DFT results

At the r2SCAN level, tetragonal Pd2TiHf3 in P4mm, No. 99 shows a DOS within ~0.2 eV of EF of 0.637 states/eV per atom.
At the rev-vdW-DF2 level, Ti2Cu3 in C2/m shows a computed VBM–CBM gap of 0.00 eV.
According to PET-MAD-S 1.6 (machine-learned potential), hexagonal TlYSSe in P-6m2, No. 187 (-2.4% uniaxial strain along [0001]) (remark: without LO-TO splitting) has a top zone-centre optical mode of 275 cm-1.
According to r2SCAN, tetragonal Bi2Fe in I4/mcm, No. 140 has a DOS within ~0.2 eV of EF of 0.677 states/eV per atom, a spin polarization near the Fermi level of -49.28 %, a polycrystalline shear modulus in the Voigt-Reuss-Hill approximation of 22.88 GPa, a Hill Young's modulus EH of 61.60 GPa, a C11 of 102.1 GPa and a C12 of 43.29 GPa.
According to HSE06, Sn3Si7 in I-4m2 (on the lattice of Ge3Si7) has a computed VBM–CBM gap of 0.00 eV.
At the r2SCAN level, monoclinic SnMg2SiO6 in C2/m, No. 12 shows an E_f of -2.49 eV/atom.
According to PBEsol, orthorhombic GaInPAs in Pmm2, No. 25 has a polycrystalline shear modulus in the Voigt-Reuss-Hill approximation of 36.49 GPa, a Hill Young's modulus EH of 92.76 GPa, a Hill-averaged Poisson ratio of 0.271, an empirically predicted hardness HV of 5.510 GPa and a longitudinal wave velocity of the polycrystalline aggregate of 4.805 km/s.
According to rSCAN, cubic PdZrBa2O6 in Fm-3m, No. 225 has a hole eff. mass (directional harmonic avg.) of 2.601 m0.
According to MACE-MPA-0 (machine-learned potential), monoclinic SnHfSi2CGe3 in Cm, No. 8 has an average volume per atom of 20.1 Å³ per atom.
At the r2SCAN level, monoclinic Cd2Cu2Ba2S5 in C2/m, No. 12 (-1% uniaxial strain along [001]) shows a frequency of the lowest Γ-point optical mode (negative values denote imaginary frequencies) of 41.68 cm-1, an ε∞ (isotropic average) of 6.218 and a directionally averaged long-wavelength refractive index of 2.494.
At the rev-vdW-DF2 level, tetragonal BiSnO2Br in I4mm, No. 107 shows a compression modulus of 42 GPa.
According to PET-OMat-S (machine-learned potential), cubic NiRhV6 in Pm-3, No. 200 has a frequency of the lowest Γ-point optical mode (negative values denote imaginary frequencies) of 149.7 cm-1.
According to r2SCAN, tetragonal CuAuSrSi2 in I-4m2, No. 119 has an E_f of -0.45 eV/atom.
At the revPBE0 level, cubic SrBr2 in Fm-3m, No. 225 (on the lattice of BaBr2) shows a computed VBM–CBM gap of 5.74 eV.
According to HSE06, CuAl3P2Se2 in P-4m2 (+1% biaxial strain in the (001) plane) has a computed VBM–CBM gap of 1.92 eV.
According to LDA, rhombohedral HgMg6S6Se in R3m, No. 160 has an electron effective mass of 0.19 m0.
According to PET-OMat-S (machine-learned potential), cubic Cu4ZrCd in F-43m, No. 216 has a longitudinal wave velocity of the polycrystalline aggregate of 4.697 km/s, a vt (polycrystal) of 2.513 km/s and a Debye temperature from elastic wave velocities of 341.6 K.
At the r²SCAN+SOC level, alpha-LiIO3 shows a computed direct gap Eg,dir of 4.237 eV.
At the HSE06 level, Hf3N in P6322 shows a C33 of 323.9 GPa, a C44 of 89.13 GPa, a Hill-averaged Poisson ratio of 0.267, a longitudinal wave velocity of the polycrystalline aggregate of 4.671 km/s, a vt (polycrystal) of 2.632 km/s and a Debye temperature from elastic wave velocities of 335.9 K.
At the MACE-MPA-0 (machine-learned potential) level, tetragonal Zr8AsP3 in I4mm, No. 107 shows an E_f of -0.97 eV/atom.
According to PBEsol, monoclinic Mg2Ge2P3Sb in C2, No. 5 has a compression modulus of 60 GPa.
According to HSEsol, tetragonal Ni3Nb2Mg in P4/mmm, No. 123 (-0.8% biaxial strain in the (001) plane) has a frequency of the lowest Γ-point optical mode (negative values denote imaginary frequencies) of 98.74 cm-1.
At the WC level, hexagonal NbZrN2 in P-6, No. 174 shows a DOS within ~0.4 eV of EF of 0.428 states/eV per atom.
According to rev-vdW-DF2, hexagonal AuInO2 in P63/mmc, No. 194 has an average volume per atom of 15.0 Å³ per atom.